With r²SCAN+rVV10, we obtain for one Ne atom on free-standing monolayer h-BN with a 13-atom hole (the three rings about one B) whose 9 rim atoms each carry one H (in its physisorption well) a distance to the membrane center plane of 0.21 angstrom, an off-center distance from the middle of the defect, parallel to the surface of 0.04 angstrom, a q_Bader(Ne) of -0.01 e, a nearest-neighbour Ne(guest)–H(sheet) separation of 2.92 angstrom, a maximum displacement of the membrane atoms of 0.03 angstrom and a M_tot (spin) of 0.00 Bohr magnetons. Calculations on one Ta adatom on freestanding perfect h-BN monolayer with the in-plane lattice expanded by 2% biaxially (at the relaxed adatom position) with r²SCAN+rVV10 (remark: this method missed its lab check) yield an atom-to-midplane distance of the sheet of 1.90 angstrom. With r²SCAN+rVV10, we obtain for single S atom on free-standing 1L h-BN with a single B vacancy rimmed by 3 substitutional O atoms (atom at the site where it lands) a distance to the membrane center plane of 1.95 angstrom, a q_Bader(S) of -0.24 e, a magnetic moment in the PAW sphere of S of 0.00 Bohr magnetons, a nearest-neighbour S(guest)–N(sheet) separation of 1.88 angstrom, a maximum displacement of the membrane atoms of 0.24 angstrom and a M_tot (spin) of 0.00 Bohr magnetons. With r²SCAN+rVV10, we obtain for one Li atom on free-standing pristine monolayer 1H-WSe2, at 6% biaxial tension (at the transition state for passing through) an atom-to-midplane distance of the sheet of 0.41 angstrom, a q_Bader(Li) of 0.82 e, a Li magnetic moment (Hirshfeld) of 0.03 Bohr magnetons, a total spin moment of the cell of 1 Bohr magnetons, a minimum Li–Se distance of 2.36 angstrom and a minimum Li–W distance of 2.39 angstrom. With r²SCAN+rVV10, we obtain for one Si atom on free-standing graphene with a divacancy rebuilt as three pentagons and three heptagons (where it lands) a distance to the membrane center plane of 1.74 angstrom, a q_Bader(Si) of 1.16 e, a magnetic moment in the PAW sphere of Si of 0.00 Bohr magnetons, a nearest-neighbour Si(guest)–C(sheet) separation of 1.96 angstrom, a maximum displacement of the membrane atoms of 0.33 angstrom and a M_tot (spin) of 0.00 Bohr magnetons. Calculations on a single Cd atom on free-standing graphene with a divacancy, 4 rim atoms replaced by N and O in turn (at the first-order saddle point of the penetration path) with r²SCAN+rVV10 yield an atom-to-midplane distance of the sheet of 0.01 angstrom, a q_Bader(Cd) of 1.25 e, a Cd magnetic moment (Hirshfeld) of 0.00 Bohr magnetons, a total spin moment of the cell of 0.0 Bohr magnetons, a minimum Cd–N distance of 2.00 angstrom and a minimum Cd–O distance of 2.18 angstrom. Calculations on single Ir atom on unsupported 1H-phase WS2 monolayer with one W atom removed (at the first-order saddle point of the penetration path) with r²SCAN+rVV10 yield an atom-to-midplane distance of the sheet of 0.15 angstrom and an Ir magnetic moment (Hirshfeld) of 0.26 Bohr magnetons. With r²SCAN+rVV10, we obtain for a single Se atom on free-standing graphene with a divacancy whose 4 edge carbons are substituted by N (atom at the site where it lands) a distance to the membrane center plane of 0.09 angstrom, a q_Bader(Se) of 1.00 e, a magnetic moment in the PAW sphere of Se of 0.06 Bohr magnetons, a nearest-neighbour Se(guest)–N(sheet) separation of 2.00 angstrom and a maximum displacement of the membrane atoms of 0.29 angstrom. Calculations on one Hf atom on free-standing monolayer 1H-NbS2 with two S vacancies, one in each face and as close as they can be (where it lands) with rev-vdW-DF2 (remark: the same calculation in r2SCAN+rVV10 missed its lab check) yield an atom-to-midplane distance of the sheet of 2.16 angstrom. With r²SCAN+rVV10, we obtain for one Cs adatom on free-standing monolayer 1H-MoS2 with three vacant S columns around one ring (at the first-order saddle point of the penetration path) an atom-to-midplane distance of the sheet of 0.00 angstrom, a q_Bader(Cs) of 0.38 e, a Cs magnetic moment (Hirshfeld) of 0.05 Bohr magnetons, a total spin moment of the cell of 1 Bohr magnetons, a minimum Cs–Mo distance of 2.50 angstrom and a minimum Cs–S distance of 3.44 angstrom. Calculations on Mg/1H-MoTe2 free-standing monolayer with one Te2 double vacancy, both Te atoms of a column removed (one Mg atom) (at the relaxed adatom position) with r²SCAN+rVV10 (remark: this method missed its lab check) yield an atom-to-midplane distance of the sheet of 2.15 angstrom. Calculations on one S atom on free-standing graphene with a Stone-Wales defect (at the transition state for passing through) with r²SCAN+rVV10 (remark: bonds of the sheet break open; the atom heals the defect) yield a distance to the membrane center plane of 1.37 angstrom, a q_Bader(S) of 0.39 e, a magnetic moment in the PAW sphere of S of 0.03 Bohr magnetons, a nearest-neighbour S(guest)–C(sheet) separation of 1.72 angstrom, a maximum displacement of the membrane atoms of 2.30 angstrom and a ΔE_def of the membrane of 7.84 eV. Calculations on a single Zn adatom on freestanding 1H-MoS2 monolayer with a vertical O_S + O_S substitutional pair (at the first-order saddle point of the penetration path) with r²SCAN+rVV10 yield an atom-to-midplane distance of the sheet of 0.00 angstrom, a q_Bader(Zn) of 0.73 e, a Zn magnetic moment (Hirshfeld) of 0.00 Bohr magnetons, a total spin moment of the cell of 0.0 Bohr magnetons, a minimum Zn–O distance of 1.98 angstrom and a minimum Zn–Mo distance of 2.39 angstrom. Calculations on one Ti atom on free-standing pristine monolayer 1H-WSe2, at 2% biaxial tension (at the transition state for passing through) with r²SCAN+rVV10 yield an atom-to-midplane distance of the sheet of 1.75 angstrom, a q_Bader(Ti) of 1.38 e, a Ti magnetic moment (Hirshfeld) of 0.00 Bohr magnetons, a total spin moment of the cell of 0.0 Bohr magnetons, a minimum Ti–Se distance of 2.33 angstrom and a minimum Ti–W distance of 2.43 angstrom. With r²SCAN+rVV10, we obtain for Hf single atom on freestanding graphene with a one-hexagon pore whose 6 edge atoms are singly passivated by F (at the first-order saddle point of the penetration path) an atom-to-midplane distance of the sheet of 1.94 angstrom, a q_Bader(Hf) of 1.33 e, a Hf magnetic moment (Hirshfeld) of 1.38 Bohr magnetons, a total spin moment of the cell of 2 Bohr magnetons, a minimum Hf–F distance of 2.06 angstrom and a minimum Hf–C distance of 2.07 angstrom. Calculations on isolated Hf atom on substrate-free 1H-MoSe2 single layer with two side-by-side through-thickness Se divacancies (at the first-order saddle point of the penetration path) with r²SCAN+rVV10 yield an atom-to-midplane distance of the sheet of 1.73 angstrom, a q_Bader(Hf) of 1.27 e, a Hf magnetic moment (Hirshfeld) of 0.02 Bohr magnetons, a total spin moment of the cell of 0.0 Bohr magnetons, a minimum Hf–Mo distance of 2.60 angstrom and a minimum Hf–Se distance of 2.69 angstrom.